{"formula": "NiPd2Sc3", "sg": "P-3m1, no. 164", "xc": "SevenNet-0 (machine-learned potential)", "lowest optical phonon at the zone centre (negative if imaginary) [cm⁻¹]": 35.40}
{"formula": "V3P", "sg": "I-4", "xc": "GGA-PBEsol", "lowest optical phonon at the zone centre (negative if imaginary) [cm⁻¹]": 101.0}
{"formula": "AlCu2Ca", "sg": "R3m, no. 160", "xc": "GGA-PBEsol", "lowest optical phonon at the zone centre (negative if imaginary) [cm⁻¹]": 56.89}
{"formula": "Al8RhIr2", "sg": "Immm, no. 71", "xc": "PET-OMat-S (machine-learned potential)", "lowest optical phonon at the zone centre (negative if imaginary) [cm⁻¹]": 64.36}
{"formula": "ordered Mg0.5Zn0.5Pd", "sg": "P4/mmm, no. 123", "xc": "PET-OMAD-S (machine-learned potential)", "lowest optical phonon at the zone centre (negative if imaginary) [cm⁻¹]": 107.0}
{"formula": "FeNi5", "sg": "P4/mmm", "xc": "EAM (force field)", "lowest optical phonon at the zone centre (negative if imaginary) [cm⁻¹]": 122.8}
{"formula": "ZnIr3V2", "sg": "P4/mmm, no. 123", "xc": "GGA-PBEsol", "lowest optical phonon at the zone centre (negative if imaginary) [cm⁻¹]": 75.48}
{"formula": "Ti4C3Bi", "sg": "R-3m", "xc": "GGA-PBEsol", "lowest optical phonon at the zone centre (negative if imaginary) [cm⁻¹]": 50.90}
{"formula": "BiPd2Ca2", "sg": "C2/c, no. 15", "xc": "MACE-MPA-0 (machine-learned potential)", "lowest optical phonon at the zone centre (negative if imaginary) [cm⁻¹]": 44.09}
{"formula": "Ag4SiSe4", "sg": "Cm, no. 8", "xc": "GGA-PBEsol", "lowest optical phonon at the zone centre (negative if imaginary) [cm⁻¹]": 38.05}
{"formula": "Pd2CaGeSi", "sg": "I4mm, no. 107", "xc": "PET-OMAD-S (machine-learned potential)", "lowest optical phonon at the zone centre (negative if imaginary) [cm⁻¹]": 102.8}
{"formula": "Zn3Cd2Se2Te3", "sg": "Cm, no. 8", "xc": "PET-OMat-S (machine-learned potential)", "lowest optical phonon at the zone centre (negative if imaginary) [cm⁻¹]": 40.82}
{"formula": "SnSi3C", "sg": "Imm2", "xc": "GGA-PBEsol", "lowest optical phonon at the zone centre (negative if imaginary) [cm⁻¹]": 75.26}
{"formula": "AlZnPS", "sg": "R3m, no. 160", "xc": "GGA-PBEsol", "lowest optical phonon at the zone centre (negative if imaginary) [cm⁻¹]": 85.11, "mean electronic relative permittivity": 7.141, "long-wavelength refractive index (mean over directions)": 2.672}
{"formula": "NiCaSi2", "sg": "Cmcm, no. 63", "xc": "GGA-PBEsol", "lowest optical phonon at the zone centre (negative if imaginary) [cm⁻¹]": 122.3}
{"formula": "PtSrO3", "sg": "Cmcm, no. 63", "xc": "GGA-PBEsol", "lowest optical phonon at the zone centre (negative if imaginary) [cm⁻¹]": 103.4}
{"formula": "Ru2Ta", "sg": "I41/amd, no. 141", "xc": "PET-OMat-S (machine-learned potential)", "lowest optical phonon at the zone centre (negative if imaginary) [cm⁻¹]": 50.97}
{"formula": "Ir3Mg2Sb", "sg": "P-3m1, no. 164", "xc": "GGA-PBEsol", "lowest optical phonon at the zone centre (negative if imaginary) [cm⁻¹]": 104.1}
{"formula": "Ca3RhGa3Ge2", "sg": "P-62m", "xc": "GGA-PBEsol", "lowest optical phonon at the zone centre (negative if imaginary) [cm⁻¹]": 98.33}
{"formula": "WNbTa2C4", "sg": "R3m, no. 160", "xc": "GGA-PBEsol", "lowest optical phonon at the zone centre (negative if imaginary) [cm⁻¹]": 75.84}
{"formula": "AlNiCoRu", "sg": "I-4m2, no. 119", "xc": "GGA-PBEsol", "lowest optical phonon at the zone centre (negative if imaginary) [cm⁻¹]": 176.5}
{"formula": "SnMgSr2", "sg": "Fm-3m, no. 225", "xc": "GGA-PBEsol", "lowest optical phonon at the zone centre (negative if imaginary) [cm⁻¹]": 90.87}
{"formula": "ScAsTe", "sg": "Pnma, no. 62", "xc": "MACE-MPA-0 (machine-learned potential)", "lowest optical phonon at the zone centre (negative if imaginary) [cm⁻¹]": 68.76}
{"formula": "NbCo5", "sg": "Cmmm", "xc": "GGA-PBEsol", "lowest optical phonon at the zone centre (negative if imaginary) [cm⁻¹]": 150.3}
{"formula": "HfLaGe3", "sg": "P63/mmc, no. 194", "xc": "PET-MAD-S 1.6 (machine-learned potential)", "lowest optical phonon at the zone centre (negative if imaginary) [cm⁻¹]": 67.05}
{"formula": "Nb3Cu2", "sg": "I4/mmm", "xc": "GGA-PBEsol", "lowest optical phonon at the zone centre (negative if imaginary) [cm⁻¹]": 104.6}
{"formula": "Sn2TaHf2Se10", "sg": "C2/m, no. 12", "xc": "rVV10", "lowest optical phonon at the zone centre (negative if imaginary) [cm⁻¹]": -115.3}
{"formula": "FeLaSi3", "sg": "I4mm, no. 107", "xc": "PET-OMat-S (machine-learned potential)", "lowest optical phonon at the zone centre (negative if imaginary) [cm⁻¹]": 139.5}
{"formula": "ordered InP0.5Sb0.5", "sg": "C2, no. 5", "xc": "GGA-PBEsol", "lowest optical phonon at the zone centre (negative if imaginary) [cm⁻¹]": 44.09}
{"formula": "GaFeZr4", "sg": "P4/mcc, no. 124", "xc": "MACE-MPA-0 (machine-learned potential)", "lowest optical phonon at the zone centre (negative if imaginary) [cm⁻¹]": 73.70}
{"formula": "TaZr3N2", "sg": "Cmcm, no. 63", "xc": "SevenNet-0 (machine-learned potential)", "lowest optical phonon at the zone centre (negative if imaginary) [cm⁻¹]": -60.30}
{"formula": "SrBaLi2Sb2", "sg": "P-3m1, no. 164", "xc": "GGA-PBEsol", "lowest optical phonon at the zone centre (negative if imaginary) [cm⁻¹]": 65.51}